When a surface Hf atom (bonded to 6 O, and to Br of the adsorbate; 1.6 Å below the adsorbate-free surface's top heavy atom; one of 3 alike) beside intact adsorbed HfBr4 on hydroxylated monoclinic HfO₂(-111) surface (2.3 terminal OH/nm², 2.3 bridging OH/nm²) (surface coverage 0.76 nm⁻²) is calculated with HSE06 ΔSCF on r2SCAN+rVV10 geometries (remark: its lab check passed, but had no case like this; at best metastable, as a reacted form is lower; a bond of the surface opens; less sure for a transition metal in a compound), the Hf 4f7/2 CLS relative to the substrate component is 0.14 eV.
When a Hf atom (in C6H20GeHfN3O3; bonded to 3 N and O, and to O of the surface) of the adsorbed product of the step Ge-O-H* + Hf(NMe2)4 → Ge-O-Hf(NMe2)3* + HNMe2 (earlier: GeCl4 binds at O-H and loses Cl as HCl, then H2O replaces the grafted group's Cl with OH, releasing HCl (three times)) on hydroxylated α-cristobalite SiO₂(101) (single silanols, 4.9 OH/nm²) (surface coverage 0.61 nm⁻²) is calculated with PBEsol ΔSCF on r2SCAN+rVV10 geometries (remark: not checked against measurements; the product may have lower forms; less sure for a transition metal in a compound), the Hf 4f7/2 binding energy shift relative to Hf bonded to 4 N in gas-phase Hf(NMe2)4 is 0.58 eV.
We ran PBEsol ΔSCF on r2SCAN+rVV10 geometries on a Hf atom (in Br3Hf; bonded to 3 Br, and to 4 N of the surface) of the adsorbed product of the step N-H* + HfBr4 → N-HfBr3* + HBr on (0001)-oriented β-Si₃N₄ with surface concentrations of 6.0 × 10¹⁴ NH₂/cm² and 6.0 × 10¹⁴ NH/cm² (surface coverage 0.67 nm⁻²) (remark: not checked against measurements; the product may have lower forms; less sure, as electrons probably drifted into a level that the hole pulls down; less sure for a transition metal in a compound) and found that its ΔEB(Hf 4f7/2) relative to Hf bound to 4 Br in HfBr₄(g) is -3.63 eV.
When a Hf atom (in Cl3Hf; bonded to 3 Cl, and to P of the surface) of the adsorbed product of the step HfCl4 → HfCl3* + Cl* on clean InP(110) slab (surface coverage 0.68 nm⁻²) is calculated with HSE06 ΔSCF on r2SCAN+rVV10 geometries (remark: not checked against measurements; the product may have lower forms; less sure, as electrons probably drifted into a level that the hole pulls down; less sure for a transition metal in a compound), the ΔEB(Hf 4f7/2) relative to Hf bound to 4 Cl in HfCl₄(g) is -2.10 eV.
When a Hf atom (bonded to 4 Cl, and to N of the surface) of intact adsorbed HfCl4 on clean c-TaN(100) with a distorted structure (surface coverage 0.65 nm⁻²) is calculated with RPBE ΔSCF on r2SCAN+rVV10 geometries (remark: not checked against measurements; the thin slab distorts; the surface is metastable, as it has a lower form; the slab is probably too thin, so it may be 0.4 eV off; less sure for a transition metal in a compound), the hafnium 4f7/2 core-electron binding energy shift (ΔCEBE) from Hf bonded to 4 Cl in gaseous HfCl₄, after addition of the work function of the surface without adsorbate is -5.22 eV.
When a Hf atom (in Cl3Hf; bonded to 3 Cl, and to N of the surface) of the adsorbed product of the step HfCl4 → HfCl3* + Cl* on clean TiN(100) slab (surface coverage 0.86 nm⁻²) is calculated with PBEsol ΔSCF on r2SCAN+rVV10 geometries (remark: not checked against measurements; the program warned about the relaxation's electronic state; the product may have lower forms; less sure for a transition metal in a compound), the hafnium 4f7/2 core-electron binding energy shift (ΔCEBE) from Hf bonded to 4 Cl in gaseous HfCl₄, after addition of the work function of the surface without adsorbate is -5.26 eV.
When a Hf atom (in C6H18HfN3; bonded to 3 N, and to Si of the surface) of the adsorbed product of the step Si-H* + Hf(NMe2)4 → Si-Hf(NMe2)3* + HNMe2 on H-terminated 4H-SiC(0001) (one H per surface Si) (surface coverage 1.02 nm⁻²) is calculated with PBEsol ΔSCF on r2SCAN+rVV10 geometries (remark: not checked against measurements; the product may have lower forms; less sure for a transition metal in a compound), the Hf 4f7/2 binding energy shift relative to Hf bonded to 4 N in gas-phase Hf(NMe2)4 is 0.44 eV.
We ran r2SCAN ΔSCF on r2SCAN+rVV10 geometries on a Hf atom (in C9H24HfN3; bonded to 3 N, and to Ge of the surface) of the adsorbed product of the step Ge-H* + Hf(NEtMe)4 → Ge-Hf(NEtMe)3* + HNEtMe on hydrogen-passivated Ge(100)-2×1 surface with a single H on every dimer atom (surface coverage 0.78 nm⁻²) (remark: not checked against measurements; the product may have lower forms; less sure for a transition metal in a compound) and found that its Hf 4f7/2 binding energy minus that of Hf coordinated to 4 N in gas-phase TEMAHf is -0.16 eV, its initial-state part of the Hf 4f7/2 shift (relative to Hf bonded to 4 N in gaseous Hf(NEtMe)4) is 1.28 eV and its final-state (screening) part of the Hf 4f7/2 shift (relative to Hf bonded to 4 N in gaseous Hf(NEtMe)4) is -1.44 eV.